Computed values

We ran r2SCAN+rVV10 on C13H9ClN2O4 in P-1 and found that its electron m* at 4° relative to the c axis is 4.0 m_0 and its electron effective mass at 7° from [1−10] is 32 m_0.
We ran r²SCAN on Ce3 N5 P1 in I4/mcm and found that its E_f is -1.54 eV per atom.
We ran r²SCAN on Al1 Au3 Ba2 in Pmm2 and found that its Fermi-level DOS projected onto Ba 5d orbitals (per eV per Ba atom) is 0.62, its Fermi-level DOS projected onto Au 5d orbitals (per eV per Au atom) is 0.065 and its Fermi-level DOS projected onto Al 3p orbitals (per eV per Al atom) is 1.09.
When Ag12 Ca1 in I4/mmm is calculated with r²SCAN, the V/N is 19.0 Å³/atom.
When Au3 Ga1 Zn1 in P21/m is calculated with r²SCAN, the intraband plasma frequency is 6.55 eV, the rms band velocity at the Fermi level is 10.8 ×10⁵ m/s, the ρλ is 13.0 ×10⁻¹⁶ Ω m², the ħω_p,min is 5.54 eV, the max. plasma freq. is 7.99 eV and the ρλ product along the best axis is 9.19 ×10⁻¹⁶ Ω m².
When Fe3Zn4 in I4/mmm is calculated with r²SCAN, the imaginary dielectric function ε_2 (interband only) at 0.5 eV is 77, the imaginary dielectric function ε_2 (interband only) at 0.75 eV is 40, the imaginary dielectric function ε_2 (interband only) at 1 eV is 29, the imaginary dielectric function ε_2 (interband only) at 1.25 eV is 23, the imaginary dielectric function ε_2 (interband only) at 1.5 eV is 19 and the imaginary dielectric function ε_2 (interband only) at 2 eV is 15.
When Ir1 Mg4 Y1 in Pmma is calculated with r²SCAN, the abs. cross section per particle volume (small sphere in water, 400–700 nm) is 22 μm²/μm³ and the abs. cross section per particle volume (small sphere in water, 700–1350 nm) is 4.6 μm²/μm³.
We ran r2SCAN+rVV10 on C13H22N2O in P-1 and found that its electron effective mass at 15° from [1−10] is 5.9 m_0, its electron effective mass at 3° from [101] is 34 m_0 and its electron effective mass at 28° from [11−1] is 36 m_0.
When Sr2Ir3CuSn4 in P-4m2 is calculated with r²SCAN, the intensity reflection coefficient at 450 nm is 49 %, the intensity reflection coefficient at 550 nm is 53 %, the intensity reflection coefficient at 633 nm is 57 % and the intensity reflection coefficient at 650 nm is 59 %.
When Ba3 Cd2 Sb4 in C2/m is calculated with r2SCAN+rVV10, the bulk elastic modulus is 37 GPa.
We ran r²SCAN on Al11 Sr3 in Immm and found that its imaginary dielectric function ε_2 (interband only) at 3 eV is 17 and its imaginary dielectric function ε_2 (interband only) at 5 eV is 3.3.
When Hf3CoNi2Al3 in P-62m is calculated with r²SCAN, the imaginary dielectric function ε_2 (interband only) at 3 eV is 18 and the imaginary dielectric function ε_2 (interband only) at 5 eV is 7.6.